DFT results

Compound, Symmetry, Method, Result
MgPd3Ni2, "P-3m1, trigonal", r²SCAN, net magnetic moment 0.35 μB per atom
α-NaFeO2-type SrHfN2, R-3m, GGA-PBEsol, volume 14.0 Å³ per atom